LaRhPdGa2 (space group I-4m2), Li on the Pd site, 1-in-5 replacement by r2SCAN+SOC -> density of states within about 0.4 eV of the Fermi energy 0.625 states/eV per atom
Ba8Ca (space group I4/mmm) by HISS -> calculated energy band gap 0.00 eV
Sr2SnS3 (space group C2/c), (001)-oriented surface, thickness t = 11.9 Å by optB88-vdW -> E_vac − E_CBM 1.84 eV
A15 Nb3Ir, Ge on the Ir site, 1-in-8 replacement by PET-MAD-S 1.6 (machine-learned potential) -> substitution energy E_sub 0.53 eV
HfCuGe2 (space group P4/nmm), (100)-oriented surface, thickness t = 7.5 Å by r2SCAN -> surface energy 1.77 J m-2
Ca5Mg (space group P-62m), neutral Ca monovacancy (next to 10 Ca and 2 Mg), periodic cell with 36 atoms by PBEsol -> density of states within about 0.4 eV of the Fermi energy 1.145 states/eV per atom
HfZr2NbN4 (space group R3m), (11-20)-oriented surface, thickness t = 7.9 Å by r2SCAN+SOC -> density of states within about 0.2 eV of the Fermi energy 0.417 states/eV per atom
SrRuNiO6 (space group P312), (11-20)-oriented surface, thickness t = 5.0 Å by PBEsol -> ionisation energy 6.05 eV
AgNbSe3 (space group Cmcm), (100) surface, 5.2 Å film by PBEsol -> vacuum work function 5.29 eV
Co2NiAl5 (space group I4mm), (100)-oriented surface, thickness t = 9.9 Å by r2SCAN+rVV10 -> density of states within about 0.2 eV of the Fermi energy 0.500 states/eV per atom
Nb2Si (space group I4/mcm), (101)-oriented surface, thickness t = 9.8 Å by r2SCAN -> vacuum work function 3.84 eV
Mg2Y3In (space group P4/mmm) by PBEsol -> mean atomic volume 26.2 Å^3/atom
WMoSeTe3, S on the Te site (site 1 of 3) in a sheet, 1-in-18 replacement by PBEsol (remark: doubtful) -> ionisation energy 5.02 eV
Rb2MgSnTe4 (space group I-42m) by PBEsol (remark: doubtful) -> ε∞ (isotropic average) 7.071, orientationally averaged refractive index in the long-wavelength limit 2.659
RbSrSb (space group P4/nmm), (101)-oriented surface, thickness t = 9.3 Å by r2SCAN -> E_vac − E_CBM 1.46 eV
Zr2Ni12Si7 (space group P-3), Zn on the Si site (6-fold site), 1-in-14 replacement by HSE06 -> substitution energy E_sub 0.69 eV
LaCoO3 (space group Pnma), (001)-oriented surface, thickness t = 5.4 Å by PET-OMat-S (machine-learned potential) -> surface energy 0.78 J m-2
Ir8Al (space group I4/mmm) by TM (remark: doubtful: it includes the strain energy of another functional's geometry) -> formation energy from the elements -0.10 eV/atom
Ti8CO4 (space group P-4m2), neutral Ti vacancy (next to 4 O), 26-atom cell by LDA -> density of states within about 0.4 eV of the Fermi energy 0.674 states/eV per atom
Al2TeSe4 (space group I4/m) by PBEsol (remark: doubtful) -> electron effective mass m* 0.25 m₀
VRh2Pt (space group Ama2), (100)-oriented surface, thickness t = 4.3 Å by HSE06 -> vacuum work function 5.18 eV
TaNb4VC3 (space group P1), neutral C monovacancy (next to 4 Nb and 2 Ta), periodic cell with 36 atoms by r2SCAN -> average outward movement of the atoms coordinating the defect site 0.003 Å, maximum host-atom displacement Δr_max 0.213 Å
ordered Hf0.5Zr0.5O2 (space group P-4m2), Ta on the Hf site, biaxial ε∥ = +1.2% on (001), 25% Ta by revTPSS (remark: doubtful: the moment doesn't fit the electron count, so bands are partly filled on this k-mesh) -> total spin moment per cell 0.735 μB, maximum site-projected spin moment 0.505 μB
TiMnPtAl (space group F-43m), (110)-oriented surface, thickness t = 8.5 Å by TASK (remark: doubtful) -> magnetization M 1.00 μB per atom